Computed values

| formula | symmetry | functional | misfit strain for the best simple lattice match to Si(001) [%] |
|---|---|---|---|
| MnCoGa | P-3m1 | r2SCAN meta-GGA | 10.8 |